Simulation summary

crystal & system & functional & remark & core-level F 1s binding-energy shift (relative to interstitial F at charge -1) [eV] & initial-state part of the F 1s shift (relative to interstitial F at charge -1) [eV] & final-state (screening) part of the F 1s shift (relative to interstitial F at charge -1) [eV] \\
\hline
zinc-blende SiGe & interstitial O atom neighboring an interstitial F atom, an ordered alloy, charge -1, atom: F with 1 Si at 1.78 Å, part of the defect & r2SCAN ΔSCF & such values missed their lab check, which had only other elements; one k-point can split like atoms by about 0.3 eV & 0.40 & 0.10 & 0.30 \\